Calculated properties

gas-phase dissociation ScCp → Sc + Cp by ωB97M-V//ωB97X-D3(BJ) (remark: not checked against measurements) -> bond strength (BDE, 0 K) 3.42 eV
low-density amorphous InGaZnO₄ (4.75 g/cm³), In atom (bonded to 5 O; 3.41 Å from the defect) at interstitial H (charge -1; as H on metal; nearest metals Zn at 1.7 Å, In at 1.9 Å, In at 3.4 Å, Zn at 3.5 Å and Ga at 3.5 Å) by HSE06 on r2SCAN geometries (remark: such values missed their lab check, which had only other elements; a learned potential made the glass; usually not the lowest form at this charge; includes a lasting rearrangement of the glass) -> C_Q(¹¹⁵In) 424 MHz